According to DFT-HSE06, an oxygen vacancy in sinoite (disilicon dinitride oxide) (charge -1, spin 1/2, about C1 symmetry, nucleus: N with 3 Si at 1.71 to 1.84 Å, 1.84 Å from the atom with the most spin) has a spin-up minus spin-down p occupation in the atom's PAW sphere of 0.015 electrons.
According to r²SCAN on r²SCAN+rVV10 geometries, a Hf atom (bonded to 4 F, and to O of the surface) of intact adsorbed HfF4 on TMS-functionalized α-cristobalite SiO$_{2}$(101) with 2.4 O-TMS and 2.4 OH per nm² (0.61 nm⁻² coverage) (remark: one of several forms of this termination) has a net Bader charge of the hafnium atom in the ground state of 2.72 e, a Bader charge on core-ionised Hf, counting the hole's positive charge of 2.98 e and an increase in the adsorbate's Bader electron population with the core hole (an overestimate of the charge transfer) of 0.19.
At the scalar-relativistic r²SCAN level, the Mn + Re system (two neutral atoms in free space) (lowest state found, a positive value means Re is the positive end of the dipole) shows a dipole at 2.2 Å internuclear separation of -0.97 D.
According to DFT-r2SCAN, a Zn atom (bonded to 4 O; 3.98 Å from the defect) (the higher in coupling of 2 such) at interstitial H (charge +1; as a hydroxyl; nearest metals Zn at 2.3 Å, In at 2.6 Å, In at 2.8 Å, In at 2.9 Å and Zn at 3.2 Å) in indium zinc oxide (amorphous, 1 In per 2 Zn) (remark: such values missed their lab check; a learned potential made the glass) has a zinc-67 quadrupolar coupling C_Q of 31.9 MHz and an asymmetry parameter η of the electric field gradient tensor of 0.68.
According to r²SCAN+rVV10//rev-vdW-DF2, F/TiSi(210) (atomic adlayer, Si-terminated substrate, b < c < a) (periodic surface cell of 0.97 square nanometres) (remark: not checked against measurements) has an average formation energy per adsorbed species at 1.0 per square nanometre, relative to F$_{2}$ in the gas phase of -4.32 eV and an average formation energy per adsorbed species at 4.1 per square nanometre, relative to F$_{2}$ in the gas phase of -4.23 eV.
At the B2GP-PLYP-D3(BJ)//ωB97X-D3(BJ) level, the gas-phase dissociative ionization e⁻ + SnH2(thf) → SnH2 + THF⁺ + 2 e⁻ (thf: tetrahydrofuran) (remark: not checked against measurements) shows a 0 K thermochemical limit for the reaction of 10.08 eV.
At the binary-encounter-Bethe (BEB) theory on Hartree-Fock orbitals with an ωB97M-V threshold level, gaseous IrCp(SMe2) (name: (cyclopentadienyl)(dimethyl sulfide)iridium) (remark: not checked against measurements; Hartree-Fock's electronic state may differ from DFT's; a ground state's spin is unsure) shows a total electron-impact ionization cross section at 50 eV of 26.8 Å², a total electron-impact ionization cross section at 70 eV of 27.9 Å², a total electron-impact ionization cross section at 100 eV of 26.9 Å², a total electron-impact ionization cross section at 200 eV of 21.1 Å², a total electron-impact ionization cross section at 500 eV of 12.3 Å² and a total electron-impact ionization cross section at 1000 eV of 7.41 Å².
According to PBE0-D3(BJ), the gas-phase reaction Hf(NMe2)4 + H2O → Hf(NMe2)3(OH) + HNMe2 has a modulus of the imaginary harmonic frequency of the transition structure of 294 cm-1, a length of the O-H bond being cleaved at the first-order saddle point of 1.081 Å, a length of the Hf-N bond being cleaved at the first-order saddle point of 2.202 Å, a forming N-H bond length in the transition state of 1.482 Å and a forming Hf-O bond length in the transition state of 2.356 Å.